| formula | symmetry | case | theory | remark | electron effective mass [mₑ] |
|---|---|---|---|---|---|
| monoclinic C₆H₃Cl₃ | C2/c, no. 15 | under 3 GPa pressure | rVV10 | - | 2.26 |
| rhombohedral C₆H₁₈Cr₂N₁₂ | R3̄, no. 148 | uniaxially strained by +1.6% along [11̄00], zero transverse strain | rVV10 | doubtful | 5.06 |
| trigonal ordered Sn₀.₂Si₀.₈C | P3m1, no. 156 | - | GFN1-xTB (tight binding) | - | 0.67 |
| orthorhombic C₂N₂S₃ | Pnma, no. 62 | under 6 GPa pressure | r2SCAN+D3(BJ) | doubtful | 0.66 |
| SnW2O8 | P-3m1 | - | HSE06+D3 | - | 2.02 |
| rhombohedral BaAl₂ZrO₆ | R32, no. 155 | - | MS1 | - | 1.25 |
| chrysene (C₁₈H₁₂) | - | - | HSE06+D3 | - | 1.26 |
| monoclinic C₁₈H₁₆O₄S₂ | P2₁/c, no. 14 | under 4 GPa pressure | r2SCAN+D3(BJ) | doubtful | 5.86 |
| C10H6Cl2N2S2 | P-1 | at 2 GPa | rVV10 | - | 0.76 |
| cubic Rb₃CoH₆ | Fm3̄m, no. 225 | (111)-plane biaxial strain: +2.4%, cell clamped out of plane | MS2 | - | 0.78 |
| C12H8AgN5O3 | C2 | at 1.5 GPa | HSE06+D3(BJ) | - | 2.16 |
| tetragonal ordered Ag₃Ta₀.₅Nb₀.₅S₄ | P4̄m2, no. 115 | - | r2SCAN | - | 1.46 |